DFT results

orthorhombic ordered Si0.5Ge0.5 [Pmma], (001) surface, 11.1 Å thick hydrogen-passivated film by PBEsol -> ionization potential (IP) 4.74 eV
trigonal ZrSSe [P3m1] by HSE06@PBE -> theoretical energy band gap 1.28 eV [measured: ZrSSe (P-3m1): band gap = 1.46 eV (single crystal, n-type, approximate)]
orthorhombic MgSiN2 [Pna2_1], (010) surface, 6.5 Å thick film by HSE06@PBE -> EA 2.32 eV
HfTiSe4 [C2/m], sheet, 2 layers by r2SCAN -> ionization potential (IP) 5.57 eV